First-principles data

crystal  space group  case  functional  remark  result
Fe₂Pt₉Zn  P4/mmm  neutral platinum-on-zinc antisite defect, 48-atom simulation cell  r2SCAN  -  average outward movement of the atoms coordinating the defect site 0.020 Å; largest atomic shift in the host crystal 0.024 Å
Al₅W₂  P4/mbm  neutral vacant aluminum site (site 2 of 2), 42-atom simulation cell  r2SCAN  doubtful: a label or description may not fit the structure that was computed  average outward movement of the atoms coordinating the defect site -0.211 Å
Al₃Co₂Ni₂Pt  Cmmm  neutral vacant cobalt site, 32-atom simulation cell  r2SCAN  -  average outward movement of the atoms coordinating the defect site -0.029 Å; largest atomic shift in the host crystal 0.180 Å
CaGa₁₁Pd  P1̄  neutral vacant gallium site (10-fold site), 26-atom simulation cell  r2SCAN  -  average outward movement of the atoms coordinating the defect site -0.169 Å; largest atomic shift in the host crystal 0.313 Å
LaAgSeTe  R-3m  neutral Ag vacancy, 32-atom cell  r2SCAN  -  average outward movement of the atoms coordinating the defect site -0.004 Å; largest atomic shift in the host crystal 0.098 Å
HfNb₁₁  C2/m  neutral vacant niobium site (site 3 of 5), 36-atom simulation cell  r2SCAN  -  average outward movement of the atoms coordinating the defect site -0.159 Å; largest atomic shift in the host crystal 0.199 Å
LaPd₇  Fm3̄m  neutral palladium-on-lanthanum antisite defect, 32-atom simulation cell  r2SCAN  -  average outward movement of the atoms coordinating the defect site -0.075 Å; largest atomic shift in the host crystal 0.075 Å
keatite (silicon(IV) oxide)  -  neutral vacant oxygen site (site 1 of 3), 36-atom simulation cell  HSE06  -  average outward movement of the atoms coordinating the defect site -0.313 Å; largest atomic shift in the host crystal 0.412 Å
InScSe₃Zn  Cmcm  neutral indium-on-zinc antisite defect, 36-atom simulation cell  r2SCAN  -  average outward movement of the atoms coordinating the defect site 0.135 Å; largest atomic shift in the host crystal 0.209 Å
β-mercury tetraborate  -  neutral vacant oxygen site (site 1 of 4), 48-atom simulation cell  r2SCAN  -  average outward movement of the atoms coordinating the defect site 0.527 Å; largest atomic shift in the host crystal 0.536 Å
Co₂CuNi  P3m1  neutral vacant copper site, 36-atom simulation cell  PBEsol  -  average outward movement of the atoms coordinating the defect site -0.025 Å; largest atomic shift in the host crystal 0.039 Å
InPd₅Sc₆  C2/m  neutral vacant scandium site (next to 1 In, 7 Pd and 6 Sc), 24-atom simulation cell  r2SCAN  -  average outward movement of the atoms coordinating the defect site 0.039 Å; largest atomic shift in the host crystal 0.585 Å
ordered Hf₁.₅Zr₀.₅Mn  P4/mmm  neutral vacant hafnium site (14-fold site), 24-atom simulation cell  PBEsol  -  average outward movement of the atoms coordinating the defect site -0.008 Å; largest atomic shift in the host crystal 0.192 Å
BaH₆IrNa  F4̄3m  neutral vacant barium site, 72-atom simulation cell  r2SCAN  -  average outward movement of the atoms coordinating the defect site -0.071 Å; largest atomic shift in the host crystal 0.287 Å
Al₉BaFe₂  P6/mmm  neutral aluminum-on-iron antisite defect, 24-atom simulation cell  PBEsol  -  average outward movement of the atoms coordinating the defect site 0.126 Å; largest atomic shift in the host crystal 0.143 Å
ordered Ge₀.₅SiSn₀.₅C  P6₃mc  neutral tin-on-silicon antisite defect (3-fold site), 36-atom simulation cell  r2SCAN  -  average outward movement of the atoms coordinating the defect site 0.251 Å; largest atomic shift in the host crystal 0.251 Å
zinc monoselenide (ZnSe)  R3m  neutral vacant zinc site (site 2 of 4), 32-atom simulation cell  r2SCAN  -  average outward movement of the atoms coordinating the defect site -0.075 Å; largest atomic shift in the host crystal 0.144 Å
ordered Ta₀.₅Nb₀.₅C  P1̄  neutral vacant carbon site (site 1 of 5), 32-atom simulation cell  r2SCAN  -  average outward movement of the atoms coordinating the defect site 0.056 Å; largest atomic shift in the host crystal 0.059 Å
CoPSc  P31m  neutral vacant cobalt site, 27-atom simulation cell  r2SCAN  -  average outward movement of the atoms coordinating the defect site 0.004 Å; largest atomic shift in the host crystal 0.140 Å
ordered HfSnS₂.₅Se₁.₅  Pm  neutral vacant selenium site (site 1 of 3), 24-atom simulation cell  r2SCAN+D3(BJ)  -  average outward movement of the atoms coordinating the defect site 0.005 Å; largest atomic shift in the host crystal 0.631 Å
Cu₃Na₂P₂Rb  R3̄m  neutral vacant sodium site, 32-atom simulation cell  r2SCAN  -  average outward movement of the atoms coordinating the defect site -0.036 Å; largest atomic shift in the host crystal 0.220 Å
Mg₅O₆Zn  R32  neutral zinc-on-magnesium antisite defect (site 1 of 2), 48-atom simulation cell  r2SCAN  -  average outward movement of the atoms coordinating the defect site 0.022 Å; largest atomic shift in the host crystal 0.043 Å
Ti2TaNbC4  Pmmm  neutral Nb-on-Ta antisite, 32-atom cell  r2SCAN  -  average outward movement of the atoms coordinating the defect site 0.011 Å; largest atomic shift in the host crystal 0.011 Å
Ge7Si5  Pm  neutral Si-on-Ge antisite (site 5 of 7), 24-atom cell  HSE06  -  average outward movement of the atoms coordinating the defect site -0.033 Å; largest atomic shift in the host crystal 0.038 Å
YSc2Al  P4/mmm  neutral Al vacancy, 32-atom cell  r2SCAN  -  average outward movement of the atoms coordinating the defect site 0.075 Å; largest atomic shift in the host crystal 0.150 Å
CaIr₂Zr  P4/mmm  neutral vacant calcium site, 32-atom simulation cell  r2SCAN  -  average outward movement of the atoms coordinating the defect site -0.043 Å; largest atomic shift in the host crystal 0.245 Å
Ir4Ga3Al  P4/mmm  neutral Al-on-Ga antisite (site 2 of 2), 32-atom cell  r2SCAN  -  average outward movement of the atoms coordinating the defect site -0.009 Å; largest atomic shift in the host crystal 0.015 Å
AlGe₇Hf₄  C2  neutral hafnium-on-aluminum antisite defect, 48-atom simulation cell  r2SCAN  doubtful: the result may have an error that comes from the set-up or the analysis  average outward movement of the atoms coordinating the defect site 0.028 Å
Ta2CrFe  Fm-3m  neutral Cr vacancy, 32-atom cell  PBEsol  -  average outward movement of the atoms coordinating the defect site -0.048 Å; largest atomic shift in the host crystal 0.048 Å
Al₃CoRh₂  P4/mmm  neutral vacant aluminum site (14-fold site), 24-atom simulation cell  r2SCAN  -  average outward movement of the atoms coordinating the defect site -0.015 Å; largest atomic shift in the host crystal 0.074 Å
Bi₂SnZr₆  P31m  neutral bismuth-on-zirconium antisite defect (4-fold site), 27-atom simulation cell  r2SCAN  -  average outward movement of the atoms coordinating the defect site 0.152 Å; largest atomic shift in the host crystal 0.172 Å
Al₇As₃P₄  Cm  neutral vacant aluminum site (site 4 of 7), 42-atom simulation cell  HSE06  -  average outward movement of the atoms coordinating the defect site 0.065 Å; largest atomic shift in the host crystal 0.088 Å